Simulation summary

formula, symmetry, system, functional, remark, result
Mo((CH₃)₃CN)Cl₂(a) → MoCl₂(a) + (CH₃)₃CN(a) on molybdenum (110), -, -, r²SCAN+rVV10//rev-vdW-DF2, this method puts whole depositions too far uphill; a bond is so stretched that an adsorbate may be little more than its pieces, ΔE_rxn (species adsorbed separately) -0.78 eV
the gas-phase ion-pair formation e⁻ + SiH3(NHtBu) → SiH3⁻ + NHtBu⁺ (rearranged) + e⁻, -, -, B2GP-PLYP-D3(BJ)//ωB97X-D3(BJ), not checked against measurements, thermochemical threshold E_th(0 K) 7.76 eV
"methylated amorphous SiO₂ as a model for SiOCH, with 2.8 Si–CH₃ nm⁻² and 1.4 OH nm⁻²", -, "reaction O-H* + Ru(cymene)(chd) → O-Ru(cymene)(chd·H)* (Ru(cymene)(chd) = (1,3-cyclohexadiene)(p-cymene)ruthenium) at a full inhibitor layer of acetic acid (bound by AcOH + OH* → C2H3O2* + H2O; 0.7 per nm²), 1.45 nm² cell, gas at 10 Pa", transition-state theory on rev-vdW-DF2//r²SCAN+rVV10, "not checked against measurements; from a constrained structure, not a true saddle; one patch of a glass that a learned potential made; the product can fall back, so it assumes a further step that takes 1 s; the slab may have a lower form; with estimated vibrations", "common logarithm of the net per-site reaction rate in s⁻¹ at 150 °C, competition from other reactions ignored -19.3; common logarithm of the net per-site reaction rate in s⁻¹ at 250 °C, competition from other reactions ignored -17.1; common logarithm of the net per-site reaction rate in s⁻¹ at 350 °C, competition from other reactions ignored -16.9"
beta-Si₃N₄, "P6₃/m, no. 176", "Zn at the Si position, charge -2, no free-carrier scattering, 1e20 defects/cm³, 300 K, relaxation-time approximation", HSE06 (partly with r²SCAN force constants) + T-matrix and Boltzmann transport, the same calculation in r2SCAN missed its lab check on dopants that give free carriers; the defect's scattering is probably a little low; may not be converged in the phonon mesh; this method makes the pure crystal's conductivity far too high, vibrational frequency below which modes carry 50% of the phonon heat flux 2.6 THz; mean free path below which phonons carry 50% of the heat 550 nm
ordered Hf₀.₅Zr₀.₅O₂, "Cmmm, no. 65", "B at the Hf position, with the pure elements as reservoirs", HSE06, a hybrid suits this metal reservoir poorly; not checked against measurements, "formation energy ΔE_f with the Fermi level at the center of the bandgap 6.16 eV; equilibrium charge state for a mid-gap Fermi level -1 e; E_f(q = -1, E_F = E_VBM) 8.82 eV"
Pd_4 on single-layer MoS₂, -, "lowest form found, unreacted with the surface", r²SCAN+rVV10, this method missed its lab check; this method wrongly makes the bulk metal magnetic, E_form per atom (vs. bulk metal) 1.57 eV
Cu(111) (clean), -, "band of the C-C stretch of CH bonded to two C (mixed with the bend of CH bonded to two C; the highest in wavenumber of 3 such; 2 modes per cell) at the reacting site after the step aniline → NHPh* + H* (aniline dissociates at a bond to H), 0.9 nm² cell", r²SCAN+rVV10, the product may have lower forms, bond length averaged over the stretching bonds 1.395 Å; bond-parallel Cartesian force constant k_∥ between the two bonded atoms 31.4 eV/Å²; band composition (share of the assigned motion) 51 %
c-C(CH₂CH₃)CH₂CH₂CH₂CH/Ru(101̄5), -, -, rev-vdW-DF2, this method missed its lab check, ΔE_ads (negative for stable adsorption) -2.17 eV; formation energy with CH₄(g) and H₂(g) as reference states 3.71 eV